DFT results

Calculations on the N-P pair (N_O–P_Ge) in α-quartz germanium dioxide [P3_121] (charge 0, atom: Ge with 1 N at 1.76 Å and 3 O at 1.77 to 1.78 Å, 1.8 Å from the defect) with r2SCAN yield a ground-state q_Bader(Ge) of 2.44 e and a Ge Bader charge variation ΔQ with respect to the perfect lattice of -0.08 e.